r2SCAN+rVV10 predicts that a top Si atom (originally bonded to 3 O and 1 F) carrying 1 NMe2 (the surface has 1 F fewer) on low-cristobalite SiO2(101) with 4.9 F per nm² (surface unit cell of 1.63 nm²) has a net Bader charge on the Si atom of 3.32 e, a total net charge on the ligands (Bader) of -0.76 e, a Δz of the Si atom (positive outward) of 0.10 Å, a shortest bond length between the Si atom and the surface of 1.63 Å and a number of surface atoms still bonded to the Si atom of 3.